Q: What does DFT (PBEsol) give for HfZrTaS6 [P3m1]?
A: The density of states within about 0.2 eV of the Fermi level is 0.280 states/eV per atom.

Task: estimate the DFT (PBEsol) result for C5HfSi3Ta [Cm].
Answer: density of states within about 0.2 eV of the Fermi level 0.206 states/eV per atom